| Crystal | Symmetry | Case | Functional | Remark | Result |
|---|---|---|---|---|---|
| AlF$_3$ (aluminum fluoride) | - | F knock-on, α-AlF$_3$, 2-fold coordinated by Al, 176-atom supercell at 0 K, recoil along [0.7 0.3 -1 0.95], 28° from the nearest bond direction, impact parameter 0.8 Å to the F atom 5.0 Å ahead | r2SCAN molecular dynamics | not checked against measurements | excess energy of the relaxed damaged cell over the undamaged cell following a recoil of 42.8 eV 5.55 eV |
| Si$_2$N$_2$O (disilicon dinitride oxide) | - | Si knock-on, sinoite structure, c < b < a, PKA with 3 N and 1 O nearest neighbours, 200 atoms at 0 K, launch direction [0.4 -1 0.14] lying 32° from the nearest bond, closest pass 0.5 Å to the Si atom 3.0 Å ahead | r2SCAN molecular dynamics | not checked against measurements | excess energy of the relaxed damaged cell over the undamaged cell following a recoil of 56.3 eV 4.91 eV; excess energy of the relaxed damaged cell over the undamaged cell following a recoil of 61.6 eV 15.74 eV |
| ordered In$_{0.5}$Ga$_{0.5}$As | - | As knock-on, CuAu-ordered zinc blende, PKA bonded to 2 Ga and 2 In, 144-atom supercell, 0 K, recoil along [1 -0.47 -0.69], 56° from the nearest bond direction, impact parameter 1.2 Å to the In atom 4.8 Å ahead, single trajectory at E$_{PKA}$ = 13.1 eV | RPBE on r2SCAN geometries | not checked against measurements | E$_{stored}$ (relaxed defect configuration) 5.13 eV |
| cubic GaSb (gallium antimonide) | F-43m | Sb knock-on, PKA coordinated by 4 Ga, 144-atom supercell, 0 K, recoil direction [0.32 -0.48 1], 26° from the direction to a bonded neighbor, impact parameter 1.2 Å with the Ga atom 2.4 Å ahead, single trajectory, PKA energy 11.9 eV | r²SCAN | not checked against measurements | E$_{stored}$ (relaxed defect configuration) 4.07 eV |